Calculated properties

optB88-vdW on rev-vdW-DF2 geometries predicts that an ordered monolayer of the thiol C6HF5S (R-SH → RS* + H*, R = pentafluorophenyl, H* on a surface anion) on bare rutile TiO2(110) (remark: not checked against measurements; sensitive to the slab's thickness; a small difference, which magnifies errors) has a grafting energy per additional molecule between grafting densities of 2.09 and 2.61 nm⁻² (negative = favourable) of -0.3 eV.

optB88-vdW on rev-vdW-DF2 geometries predicts that an ordered monolayer of the phosphonic acid C12H27O3P (R-PO(OH)2 → RPO3H* + ½ H2, R = dodecyl) on clean θ-TaN(0001) (Ta-terminated) (remark: not checked against measurements; the uncoated surface has a lower, rebuilt form; a small difference, which magnifies errors; at one density or more, a head's P has sunk onto the metal, so it's no plain phosphonate; at one density or more, a packing with broken molecules is lower, so the layer may not last; at one density or more, a proton has passed between the heads, so the equation gives their average form; at one density or more, a packing that reacted further is lower, so the layer may not last) has a grafting energy per additional molecule between grafting densities of 3.36 and 3.84 nm⁻² (negative = favourable) of -7.6 eV.

rev-vdW-DF2 gives an ordered monolayer of the amine C4H11N (R-NH2 → RNH2*, R = butyl) on bare CoSi2(111), ending in a Si-Co-Si trilayer (remark: not checked against measurements; a small difference, which magnifies errors; at one density or more, not every molecule is bonded to the surface) a grafting energy per additional molecule between grafting densities of 3.28 and 4.10 nm⁻² (negative = favourable) of -0.6 eV and a grafting energy per additional molecule between grafting densities of 4.10 and 5.47 nm⁻² (negative = favourable) of -0.2 eV.

optB88-vdW on rev-vdW-DF2 geometries predicts that an ordered monolayer of the phosphonic acid C10H6F17O3P (R-PO(OH)2 → RPO3H* + H*, R = 1H,1H,2H,2H-perfluorodecyl, H* on a surface anion) on pristine m-ZrO2(001) (remark: not checked against measurements; the surface may rebuild to a lower form; a small difference, which magnifies errors; at one density or more, protons moved, so the layer isn't quite the equation's product; at one density or more, includes a rearrangement of the surface) has a grafting energy per additional molecule between grafting densities of 2.48 and 3.73 nm⁻² (negative = favourable) of -4.2 eV.

r²SCAN+rVV10 on rev-vdW-DF2 geometries predicts that an ordered monolayer of the phosphonic acid C11H23O3P (R-PO(OH)2 → RPO3H* + ½ H2, R = undec-10-enyl) on clean Al(111) single-crystal surface (remark: not checked against measurements; a thicker slab binds a little more weakly; a small difference, which magnifies errors) has a grafting energy per additional molecule between grafting densities of 3.63 and 4.15 nm⁻² (negative = favourable) of -3.0 eV and a grafting energy per additional molecule between grafting densities of 4.15 and 4.84 nm⁻² (negative = favourable) of -3.4 eV.

optB88-vdW on rev-vdW-DF2 geometries gives an ordered monolayer of the thiol C4H10S (R-SH → RS* + H*, R = butyl, H* on a surface anion) on bare tetragonal SrTiO3(001), TiO2-ended (remark: not checked against measurements; a small difference, which magnifies errors; at one density or more, protons moved, so the layer isn't quite the equation's product) a grafting energy per additional molecule between grafting densities of 3.30 and 4.95 nm⁻² (negative = favourable) of -1.6 eV.

r²SCAN+rVV10 on rev-vdW-DF2 geometries gives an ordered monolayer of the carboxylic acid C5H10O2 (R-COOH → RCOO* + ½ H2, R = butyl) on clean Rh(111) single-crystal surface (remark: not checked against measurements; a small difference, which magnifies errors) a grafting energy per additional molecule between grafting densities of 4.02 and 4.60 nm⁻² (negative = favourable) of -1.5 eV and a grafting energy per additional molecule between grafting densities of 4.60 and 5.36 nm⁻² (negative = favourable) of -1.0 eV.

r²SCAN+rVV10 on rev-vdW-DF2 geometries gives an ordered monolayer of the thiol C12H10S (R-SH → RS* + H*, R = biphenyl-4-yl, H* on a surface anion) on clean GaN(10-10) (remark: not checked against measurements; a small difference, which magnifies errors) a grafting energy per additional molecule between grafting densities of 2.43 and 3.04 nm⁻² (negative = favourable) of -3.2 eV and a grafting energy per additional molecule between grafting densities of 3.04 and 4.06 nm⁻² (negative = favourable) of -3.5 eV.

optB88-vdW on rev-vdW-DF2 geometries predicts that an ordered monolayer of the carboxylic acid C5H10O2 (R-COOH → RCOO* + H*, R = butyl, H* on a surface anion) on clean β-Ga2O3 (010) surface (remark: not checked against measurements; the uncoated surface has a lower, rebuilt form; a small difference, which magnifies errors) has a grafting energy per additional molecule between grafting densities of 1.46 and 2.91 nm⁻² (negative = favourable) of -2.6 eV and a grafting energy per additional molecule between grafting densities of 2.91 and 4.37 nm⁻² (negative = favourable) of -2.4 eV.

r²SCAN+rVV10 on rev-vdW-DF2 geometries gives an ordered monolayer of the phosphonic acid C18H39O3P (R-PO(OH)2 → RPO3H* + ½ H2, R = octadecyl) on bare NiAl(110) (remark: not checked against measurements; a small difference, which magnifies errors) a grafting energy per additional molecule between grafting densities of 3.46 and 4.33 nm⁻² (negative = favourable) of -4.3 eV.

optB88-vdW on rev-vdW-DF2 geometries gives an ordered monolayer of the thiol C12H10S (R-SH → RS* + ½ H2, R = biphenyl-4-yl) on clean Ir(111) single-crystal surface (remark: not checked against measurements; a thicker slab probably binds a little more strongly; a small difference, which magnifies errors) a grafting energy per additional molecule between grafting densities of 3.93 and 4.49 nm⁻² (negative = favourable) of -0.9 eV and a grafting energy per additional molecule between grafting densities of 4.49 and 5.24 nm⁻² (negative = favourable) of -0.7 eV.

optB88-vdW on rev-vdW-DF2 geometries predicts that an ordered monolayer of the alcohol C10H5F17O (R-OH → RO* + H*, R = 1H,1H,2H,2H-perfluorodecyl, H* on a surface anion) on pristine m-HfO2(001) (remark: not checked against measurements; the surface may rebuild to a lower form; a small difference, which magnifies errors) has a grafting energy per additional molecule between grafting densities of 2.53 and 3.79 nm⁻² (negative = favourable) of -2.9 eV.